Simulation summary

compound; space group; case; method; remark; result
Pt2Cu3 intermetallic; No. 166; (10-11) face, 4.6 Å thick layer; GGA-PBEsol; -; "mean distance to the nearest neighbour 2.450 Å; distance between the film's outermost nuclei 3.605 Å; shortest distance between two atoms 2.413 Å"
ZrSeTe; P3m1; sheet, 2 layers; PBE+D3(BJ); -; "mean distance to the nearest neighbour 2.752 Å; height between the outermost atoms 9.781 Å; mean spacing of the layers 6.363 Å"
(100) cobalt monoboride surface; No. 62; 7.6 Å thick layer; GGA-PBEsol; -; "mean distance to the nearest neighbour 1.920 Å; distance between the film's outermost nuclei 6.549 Å; shortest distance between two atoms 1.807 Å"
Na2Be2O3; P21/c; (001) surface, 12.3 Å film; r2SCAN meta-GGA; -; "mean distance to the nearest neighbour 1.778 Å; distance between the film's outermost nuclei 11.44 Å; shortest distance between two atoms 1.522 Å"
(0001) C40 tantalum disilicide surface; -; 10.9 Å thick layer; GGA-PBEsol; -; "mean distance to the nearest neighbour 2.579 Å; distance between the film's outermost nuclei 8.935 Å; shortest distance between two atoms 2.528 Å"
HfRhGa intermetallic; No. 189; (10-10) face, 12.5 Å thick layer; GGA-PBE; -; "mean distance to the nearest neighbour 2.639 Å; distance between the film's outermost nuclei 10.73 Å; shortest distance between two atoms 2.592 Å"
Ga4AlSb5; Imm2; (100) surface, 4.3 Å film; r2SCAN meta-GGA; -; "mean distance to the nearest neighbour 2.607 Å; distance between the film's outermost nuclei 2.745 Å; shortest distance between two atoms 2.602 Å"
strontium silver arsenide (SrAg2As2); No. 129; (100) face, 6.6 Å thick layer; GGA-PBEsol; -; "mean distance to the nearest neighbour 2.743 Å; distance between the film's outermost nuclei 4.817 Å; shortest distance between two atoms 2.556 Å"
platinum palladium silicide (PtPdSi); No. 119; (100) face, 4.1 Å thick layer; GGA-PBE; -; "mean distance to the nearest neighbour 2.420 Å; distance between the film's outermost nuclei 2.178 Å; shortest distance between two atoms 2.399 Å"
(100) SnSi2CGe2 surface; No. 44; 7.7 Å thick layer; GGA-PBE; -; "mean distance to the nearest neighbour 2.098 Å; distance between the film's outermost nuclei 6.568 Å; shortest distance between two atoms 1.786 Å"
Mo2ReS6; Cm; sheet, 2 layers; PBE+D3(BJ); -; "mean distance to the nearest neighbour 2.386 Å; height between the outermost atoms 9.171 Å; mean spacing of the layers 5.988 Å"
Ta3CN2; Imm2; (010) surface, 13.5 Å film; GGA-PBEsol; -; "mean distance to the nearest neighbour 2.054 Å; distance between the film's outermost nuclei 12.69 Å; shortest distance between two atoms 1.963 Å"
TaRuNiAl intermetallic; No. 99; (110) face, 6.4 Å thick layer; GGA-PBE; -; "mean distance to the nearest neighbour 2.555 Å; distance between the film's outermost nuclei 4.470 Å; shortest distance between two atoms 2.461 Å"
GaNiS2Br2; No. 25; two-dimensional crystal, number of layers: 1; rVV10; -; "mean distance to the nearest neighbour 2.402 Å; height between the outermost atoms 5.478 Å; lattice constant a 3.497 Å; lattice constant b 4.981 Å"
(111) L12 scandium trialuminide surface; No. 221; 7.1 Å thick layer; GGA-PBEsol; -; "mean distance to the nearest neighbour 2.832 Å; distance between the film's outermost nuclei 4.915 Å; shortest distance between two atoms 2.819 Å"
gallium aluminum sulfide (GaAlS3); No. 8; (010) face, 3.6 Å thick layer; GGA-PBEsol; -; "mean distance to the nearest neighbour 2.226 Å; distance between the film's outermost nuclei 3.366 Å; shortest distance between two atoms 2.186 Å"
(10-10) Sc2CO surface; No. 166; 5.6 Å thick layer; r2SCAN meta-GGA; -; "mean distance to the nearest neighbour 2.092 Å; distance between the film's outermost nuclei 4.556 Å; shortest distance between two atoms 2.018 Å"
(010) titanium monosilicide surface; No. 65; 12.6 Å thick layer; GGA-PBE; -; "mean distance to the nearest neighbour 2.641 Å; distance between the film's outermost nuclei 10.61 Å; shortest distance between two atoms 2.640 Å"
Ru2Al3 intermetallic; -; slab cut parallel to the (001) plane, ~7 Å thick, outermost Al replaced by Ge; GGA-PBEsol; -; "mean distance to the nearest neighbour 2.570 Å; height between the outermost atoms 5.676 Å; distance from a replaced site to the nearest atom of the rest of the film 2.552 Å"
elemental bismuth; -; slab cut parallel to the (0001) plane, ~8 Å thick, outermost Bi replaced by In; GGA-PBEsol; doubtful; "mean distance to the nearest neighbour 2.859 Å; height between the outermost atoms 4.856 Å; distance from a replaced site to the nearest atom of the rest of the film 2.859 Å"
cinnabar HgTe; P3121; (10-10) surface, 14.3 Å film; GGA-PBEsol; -; "mean distance to the nearest neighbour 2.741 Å; distance between the film's outermost nuclei 12.32 Å; shortest distance between two atoms 2.717 Å"
platinum palladium sulfide (PtPdS4); No. 10; two-dimensional crystal, 2-layer-thick film; PBE+D3(BJ); -; "mean distance to the nearest neighbour 2.387 Å; height between the outermost atoms 7.186 Å; mean spacing of the layers 4.698 Å"
(100) Si2CGe surface; No. 31; 5.2 Å thick layer; GGA-PBE; -; "mean distance to the nearest neighbour 2.011 Å; distance between the film's outermost nuclei 4.743 Å; shortest distance between two atoms 1.828 Å"
HfPtSi; Pnma; (110) surface, 5.0 Å film; GGA-PBEsol; -; "mean distance to the nearest neighbour 2.485 Å; distance between the film's outermost nuclei 3.696 Å; shortest distance between two atoms 2.382 Å"